Computed values

Compound  Space group  expt.  Functional  Remark  Bulk modulus B$_{0}$ [GPa]
In$_{3}$ScAl$_{2}$N$_{6}$ (indium scandium aluminum nitride)  P31m  -  r²SCAN  -  162
Fe  Fm-3m  Fe (α, Im-3m): bulk modulus = 170 GPa  GGA-PBEsol  doubtful  317